{"formula": "CeOF", "sg": "#194", "xc": "SevenNet-l3i5 (machine-learned potential)", "volume [Å³/atom]": 13.8}
{"formula": "ZrTiGe2O8", "sg": "#82", "case": "+2.4% (001) biaxial strain, out-of-plane dimension fixed", "xc": "HSE", "computed smallest direct gap [eV]": 4.127, "hole mass (harmonic mean over directions) [m_e]": 0.942, "energy relative to the unstrained cell [meV/atom]": 21.56, "mean in-plane stress, positive in tension [GPa]": 13.82}
{"formula": "ZrTiPd2Si2", "sg": "P-4m2", "case": "P-4m2 order with 67% unlike pairs", "xc": "GGA-PBEsol", "volume [Å³/atom]": 17.9}
{"formula": "In2SiO5", "sg": "Pnma", "xc": "MACE-MPA-0 (machine-learned potential)", "bulk modulus [GPa]": 115}
{"formula": "YAg5", "sg": "#12", "xc": "GGA-PBEsol", "remark": "doubtful: it relaxed to a cell whose proportions differ from the given one's by over 8%", "volume [Å³/atom]": 18.5}
{"formula": "WSbBi", "sg": "#139", "case": "+1.6% strain applied along the [001] axis", "xc": "HSE", "density of states within about 0.2 eV of the Fermi level [states/eV per atom]": 0.329}
{"formula": "MgCdZnSe2S", "sg": "#1", "case": "P1 ordered phase, 50% dissimilar pairs", "xc": "PBE0-1/3", "computed band gap [eV]": 3.68}
{"formula": "Sc2ZrPd", "sg": "#123", "case": "-0.5% biaxial strain parallel to (001)", "xc": "GGA-PBEsol", "volume [Å³/atom]": 19.8}
{"formula": "NaClF", "sg": "#139", "case": "-0.8% biaxial strain parallel to (110)", "xc": "SCAN0", "computed band gap [eV]": 4.64}
{"formula": "PbHgSe2", "sg": "#166", "xc": "r²SCAN", "density [g/cm³]": 8.876, "mean distance to the nearest neighbour [Å]": 2.946, "lattice constant a [Å]": 4.238, "lattice constant c [Å]": 20.41, "shortest distance from Pb to another atom [Å]": 3.055}
{"formula": "Ta4Mo3Ir", "sg": "#47", "case": "+1.6% biaxial strain parallel to (001)", "xc": "HSE", "volume [Å³/atom]": 16.6}
{"formula": "Ti6PdSn", "sg": "P3", "xc": "r²SCAN", "remark": "doubtful: the average over energy may be far from the value at the Fermi level itself, and can even change the other way", "density of states within about 0.4 eV of the Fermi level [states/eV per atom]": 1.082}